DFT results

## α-cristobalite SiO$_2$(101) surface with 4.9 single silanol groups/nm², reaction O-AlEt2* + NH2 → O-AlEt(CH2CH2)* + NH3 (hydrogen abstraction by a radical; following O-H* + AlEt3 → O-AlEt2* + C2H6; the grafted Al is bonded to one O and one OH of the surface), 1.63 nm² supercell
rev-vdW-DF2//r2SCAN+rVV10 results
remark: not checked against measurements; depends by tenths of an eV on whether the radical is hydrogen-bonded; depends on whether the radical takes a hydrogen bond
activation barrier (from the adsorbed state): 0.04 eV
transition-state energy (relative to the separated reactants): -0.53 eV
reverse barrier (from the adsorbed products): 0.84 eV
overall barrier (largest rise from any state to a later one, desorption included): 0.76 eV

## OH-Si(111) (every atop Si site bearing one OH), etch step (*Si)3Si(OH) + HCl(g) → (*Si)3SiCl + H2O(g) (HCl replacing OH), 1.15 nm² surface cell
HSE06-D3(BJ)//r2SCAN+rVV10 with a ωB97M-V cluster correction results
remark: r2SCAN+rVV10 missed its lab check on barriers; a higher saddle may lie on the way; a lower path may exist; the saddle covers only a later part of the step
activation barrier (from the start of the path): 0.55 eV
transition-state energy (relative to the separated reactants): 0.12 eV